crystal, space group, method, bulk modulus [GPa]
Ti₂ZrNi, P4/mmm, HSE06 hybrid DFT, 129
Li₂V₂SeS₅, P1, MACE-MPA-0 (machine-learned potential), 13